Simulation summary

According to r2SCAN meta-GGA, an In atom (bonded to 5 O at 2.01 to 2.17 Å) in a-InGaZnO4 model prepared by cooling at 270 K/ps (defect-free, quenched sample 2) (remark: such values missed their lab check, which had only other elements; a learned potential made the glass; the sign means little, as η is near 1) has a C_Q(¹¹⁵In) of -182 MHz and a η_Q of 0.90.